Computed values

Formula & Functional & Result \\
\hline
Pm-3m BaZrO3(100) on P63/mmc MoTe2(0001) & r2SCAN+rVV10 with HSE06 band edges & valence band offset Ev(BaZrO3) − Ev(MoTe2) -1.41 eV; conduction band offset Ec(BaZrO3) − Ec(MoTe2) 2.06 eV \\
Ge3N4 (10-10) on KErTe2 (10-11) & r2SCAN+rVV10 & W_sep 0.909 J/m^2; smallest cross-interface atomic separation 2.26 Å; interface dipole (ID) 1.46 eV \\